DFT results

HSE06 gives CuAl3P2Se2 in P-4m2 a calculated band-gap energy of 1.92 eV. r²SCAN gives YZrAs₂ in R-3m, no. 166 a r2SCAN full-QHA average linear CTE at room temperature of 10.1 ppm/K and a r²SCAN fraction of the positive part of CTE(300 K) compensated by modes with γi < 0 of 0.00 %. the study of a defect (r2SCAN, against HSE06's band edges, with one trapped carrier's self-interaction removed) gives Ge on As's site in CsAlAs2Se5 in P1 a dopant E_form (mid-gap Fermi level) of 0.80 eV. PBEsol predicts that Sr₂Ge₅N₈ in Cc, no. 9 has a density of 5.03 g/cm³. r²SCAN gives the (0001) TiTa₂C₂ surface in R-3m, no. 166 an E_surf of 3.13 J m⁻². r²SCAN predicts that Y2AlGe in P21/m has a bulk elastic modulus of 76 GPa. HSE06 gives K₂Pb₂O₃ in I2₁3, no. 199 a calculated band-gap energy of 2.27 eV. r2SCAN+rVV10 gives Mg₃ZnIn₈S₁₆ in P-4m2, no. 115 a net spin moment of 0.00 μ_B/atom. r²SCAN predicts that the (110) surface of Ba in Im-3m has an E_surf of 0.34 J m⁻². r²SCAN predicts that BiRuS in P21/c has a net spin moment of 0.00 μ_B/atom. r²SCAN gives Mg15PdHf16N32 in I-4m2 a net spin moment of 0.00 μ_B/atom. HSE06 gives NaSrCaSiO₄F in Fmmm, no. 69 a calculated band-gap energy of 6.52 eV. r²SCAN predicts that In₂Si₂O₅ in Iba2, no. 45 (nonmagnetic calculation) has a density of 3.99 g/cm³ and a cohesion energy of 5.39 eV atom⁻¹. PBEsol gives niobium diantimonide in C2/m, no. 12 an elastic shear modulus of 76 GPa and an elastic modulus (E) of 185 GPa. r²SCAN gives Ca₆MgGa₅ in Cmmm, no. 65 an E_form of -0.42 eV atom⁻¹. r2SCAN+rVV10 predicts that K₅H(CN₂)₂ in P4/ncc, no. 130 has a bulk elastic modulus of 30 GPa. r²SCAN predicts that Be₃Al₄O₉ in P-1, no. 2 has an elastic shear modulus of 137 GPa and an elastic modulus (E) of 336 GPa. PBEsol gives the (0001) Nb₂S₃ surface in P-31m, no. 162 an E_vac − EF of 5.96 eV. r2SCAN, against HSE06's band edges gives Ag on Be's site in wurtzite BeS in P63mc a silver acceptor ionization energy of 1.27 eV and a depth of the deepest CTL from the closest band edge of 1.27 eV. r²SCAN gives Ti₁₂Pt₂Au₄C₉ in P-3m1, no. 164 a net spin moment of 0.00 μ_B/atom. r²SCAN gives the (0001) Zr₂GeSeS₄ surface in R3m, no. 160 an E_surf of 0.04 J m⁻². r2SCAN+U predicts that Cu₂SiF₆ in I4/m, no. 87 has a net spin moment of 0.00 μ_B/atom. r²SCAN predicts that K₂C₆ON₈ in Fddd, no. 70 has a volume per atom of 12.3 Å3/atom. r²SCAN predicts that AuInSn in F-43m, no. 216 has an average vacancy-set energy of 0.58 eV.